With r2SCAN+rVV10, we obtain for a surface Ni atom (bonded to 4 Si, and to Ti of the adsorbate; 0.1 Å below the adsorbate-free surface's top heavy atom) beside intact adsorbed Ti(OMe)4 on bare (010) surface of NiSi (space group Pnma, b < a and b < c) (coverage 0.89 × 10¹⁴ cm⁻²) (remark: the thin slab distorts; the surface is metastable, as it has a lower form; partly dissociated, with a bond stretched by over 18%) a minimum Ni–Si bond length of 2.22 angstrom, a largest bonded Ni–Si distance of 2.34 angstrom and an interatomic distance of the Ni-Ti bond (substrate to adsorbate) of 2.36 angstrom. Calculations on an O atom (neighbours Ga at 1.84 Å (which has 4 O), Ga at 1.89 Å (4 O), Ga at 1.96 Å (4 O); 1.68 Å from the defect) at an O vacancy holding two H (charge 0; as two H on metals; the missing O was bonded to 3 Ga; nearest metals Ga at 1.7 Å, Ga at 1.9 Å, Ga at 2.0 Å, Ga at 3.2 Å and Zn at 3.2 Å) in amorphous Ga-Zn oxide (Ga:Zn = 5:1) with r²SCAN (remark: such values missed their lab check; a learned potential made the glass; includes a lasting rearrangement of the glass) yield a nuclear quadrupole coupling constant C_Q of ¹⁷O of 7.15 MHz and a ηQ of 0.39. Calculations on the reaction Al-N + H2 → Al-H + H-N of one molecule with one Al-N bond in Al3O3N glass (single site chosen for low TS energy, bond length: 1.92 Å, attacked Al coordination: 1 O + 3 N, leaving N coordination: 4 Al, angles to the bond at that N: 101°, 106°, 133°) with rev-vdW-DF2 on r2SCAN+rVV10 geometries (remark: the same calculation in r2SCAN+rVV10 missed its lab check on reaction energies; a learned potential made the glass; other bonds change too; the search is unsure in glasses with a metal) yield a net reaction energy E_rxn (reference: molecule in vacuum and empty glass matrix, negative values favorable) of 0.60 eV. Calculations on a F substitutional on Te in CdTe (cadmium telluride) (ground-state structure at each charge state q) with HSE (remark: not checked against measurements) yield a minimum principal component of the elastic dipole tensor, charge state -1, Fermi level at the valence band maximum (positive for expansion) of -10.5 eV, a P2 (principal elastic dipole components ordered P1 ≤ P2 ≤ P3, positive = expansive), q = -1, EF = E_VBM of -8.9 eV and a highest elastic dipole principal value for the defect with charge -1, Fermi level at the top of the valence band (expansion positive) of -5.4 eV. Calculations on an Al substitutional on Hf complexed with an Al substitutional on Hf in monoclinic hafnium oxide (net spin moment: 1 μB for charge +1, 0 μB for charge 0) with r2SCAN + one-dimensional multiphonon theory with HSE06 coupling (remark: the same atoms are lower as another defect; the host also self-traps holes; from an extrapolated curve; such values missed their lab check badly, and real capture can be far faster) yield a hole trapping cross-section at 300 K, direct multiphonon mechanism, trap charge 0 before capture of 1.3e-17 cm². Calculations on outward diffusion of H at the Pt(111) surface (the most weakly bound atom of an adsorbed layer of 10.6 H atoms/nm² (5 per cell), with the others left on the surface, from its most stable site 2.15 to 4.3 Å deep to that up to 2.15 Å deep) with r2SCAN+rVV10 on rescaled rev-vdW-DF2 geometries (remark: not checked against measurements) yield an overall ΔE‡ (no ZPE correction) of 0.07 eV. Calculations on the Ta interstitial in α-alumina (spin-polarized, total moment 1 μB at charge state 0 and 2 μB at charge state -1, not the lowest-energy structure but a metastable one at charge state 0) with r²SCAN (remark: one charge is never the lowest (negative U); the spin is unsure; one vibration describes it poorly; from an extrapolated curve; such barriers missed their lab check, and real ones can be far lower) yield an Eb,n (classical, CC diagram, q = 0 before capture) of 0.57 eV, a Marcus barrier for electron capture in charge state 0 of 0.31 eV and a non-radiative hole-capture barrier by Marcus theory, starting from charge state -1 of 2.05 eV. With HSE, we obtain for a F substitutional on O complexed with a La substitutional on Zr in ordered Hf0.5Zr0.5O2 (Pc, #7) (polar orthorhombic phase, Hf and Zr in alternate (001) planes, charge -1, spin 1/2, on the O site with 1 Hf and 2 Zr at a mean 2.11 Å, about C1 symmetry, nucleus: La with 7 O at 2.21 to 2.91 Å and 1 F at 2.45 Å, part of the defect, 4.02 Å from the atom with the most spin) (remark: hardly checked against measurements for such a metal; this charge is never the stable one; the isotropic part lacks core polarization) an isotropic HFCC for lanthanum-139 of -1.06 MHz and an axial component T of the ¹³⁹La A-tensor (A∥ = a_iso + 2T) of 0.16 MHz. With HSE06 on r2SCAN geometries, we obtain for an O atom (bonded to 3 In; to 4 In without the defect; 3.28 Å from the defect) at an O vacancy (charge +2; the missing O was bonded to 4 In; nearest metals In at 2.3 Å, In at 2.5 Å, In at 2.7 Å, In at 2.8 Å and Zn at 3.1 Å) in amorphous In-Zn oxide (In:Zn = 1:1) (remark: such values missed their lab check; a learned potential made the glass; includes a lasting rearrangement of the glass) a nuclear quadrupole coupling constant C_Q of ¹⁷O of 5.78 MHz. With transition-state theory on ωB97M-V//r2SCAN+rVV10, we obtain for the reaction Ga(C2H5)3(g) → Ga(C2H5)2* + C2H5* (dissociative adsorption) at two atoms of one trimer (bare As and bare As) on clean (111)B surface of InAs with 2×2 reconstruction (A = 1.92 nm² per surface cell) (remark: r2SCAN+rVV10 missed its lab check on barriers) a log₁₀ of the first-order rate constant for reaction from the adsorbed state, in s⁻¹, at 400 °C of -0.1, a log₁₀ of the first-order rate constant for reaction from the adsorbed state, in s⁻¹, at 550 °C of 2.2 and a log₁₀ of the first-order rate constant for reaction from the adsorbed state, in s⁻¹, at 700 °C of 3.7. Calculations on interstitial O2 in amorphous In-Ga-O (In:Ga = 1:5) (adjacent to a void, where the charge 0 state is a triplet O2 molecule with no metal bound to either O) with DD-PBE0 (remark: a learned potential made the glass; not checked against measurements, and a related check on crystals missed; one site in one model) yield a (0/-2) defect level below the bottom of the conduction band of 1.19 eV, a (0/-1) defect level below the bottom of the conduction band of 0.98 eV and a (-1/-2) defect level below the bottom of the conduction band of 1.39 eV. With RPBE on r2SCAN geometries, we obtain for the recoil ejection of Br from the surface of bromine-modified germanium (100) (starting surface: clean, p(2×2) asymmetric dimers, amount added: 4.7 atoms/nm²) (Br recoil perpendicular to and away from the surface, outermost site, 1 Br–Ge surface bond, cell area 1.28 nm², 0 K) (remark: the same calculation in r2SCAN missed its lab check on differences between elements' cohesive energies) an unrelaxed removal energy of neutral Br (all atoms fixed) of 2.68 eV.